Al₃Ru₂ (I4/mmm, No. 139), isolated [110] nanowire with a diameter of 1.09 nm, made, 30-atom Al₁₈Ru₁₂ repeat unit, axial transport at 300 K / r2SCAN (remark: not checked against measurements; magnetic here, unlike the bulk, perhaps spuriously; functionals differ widely on its moments; its moments gain little, and may vanish with more k-points) / ballistic-limit conductance (chemical potential shift Δμ = -0.2 eV) 4.10 G₀ / ballistic-limit conductance (chemical potential shift Δμ = -0.1 eV) 4.89 G₀ / ballistic-limit conductance (chemical potential shift Δμ = +0.1 eV) 4.78 G₀ / ballistic-limit conductance (chemical potential shift Δμ = +0.2 eV) 5.25 G₀
AlMo₃ (Pm3̄n, No. 223), isolated [110] nanowire with a diameter of 0.64 nm, made, 15-atom Al₄Mo₁₁ repeat unit, axial transport at 300 K / RPBE on rescaled r²SCAN geometries (remark: not checked against measurements) / Sharvin conductance 2.29 G₀ / conductance per unit cross-section in the ballistic limit 0.537 ×10¹⁵ S/m² / Sharvin conductance per unit area relative to the bulk value 1.10 / conductivity relative to bulk at the same constant relaxation time 0.543